Compound; Space group; Case; Functional; Remark; WF [eV]
TaNiGa; P-62m; (10-10) surface, 21.7 Å film; HISS; -; 4.40
tetragonal CoPd₄Al₅(1 0 1); P4/mmm; 5.8 Å thick layer; HSE12s; doubtful; 4.30
trigonal Sr₂PtSn₆(0001); P3̄m1; 18.0 Å thick layer; r2SCAN+SOC; doubtful: the cells may differ in a second way, such as a distortion that only some of them made, so their differences needn't come from the stated change; 4.51
tetragonal TaAl(1 0 1); I4₁/amd; 10.7 Å thick layer; r2SCAN; -; 4.32